Computed values

When the (10-10) surface of Hf3O in R-3c is calculated with r2SCAN, the surface energy per unit area is 2.1 J m-2.

We ran r2SCAN on the (010) surface of MnAl2Ge in Cmcm and found that its surface energy per unit area is 1.3 J m-2.

When a (11-1)-oriented surface of La4Nd4O7S4 in Cm is calculated with r2SCAN, the surface energy per unit area is 0.6 J m-2.

When a (110)-oriented surface of chalcopyrite copper gallium diselenide is calculated with r2SCAN+rVV10, the surface energy per unit area is 0.6 J m-2.